LAK on r²SCAN geometries predicts that a Zn atom (bonded to 5 O; 3.78 Å from the defect) at an O vacancy holding two H (charge 0; as two H on metals; the missing O was bonded to 4 Zn; nearest metals Zn at 2.0 Å, Zn at 2.1 Å, Zn at 2.4 Å, Zn at 2.8 Å and Zn at 2.9 Å) in Ga-Zn-O in the amorphous phase (Ga:Zn at. ratio 1:5) (remark: such values missed their lab check; a learned potential made the glass; includes a lasting rearrangement of the glass) has a zinc-67 quadrupolar coupling C_Q of 26.3 MHz.
DFT (r2SCAN) gives the Ni-F pair (Ni on Cu's site and F on Cu's site) in Cu [Fm-3m] (108-site supercell, 4.33 Å apart, on lattice sites 4.37 Å apart, sharing 1 host neighbour) a Ni site moment, m(Ni) of 0.00 Bohr magnetons and a F site moment, m(F) of 0.00 Bohr magnetons.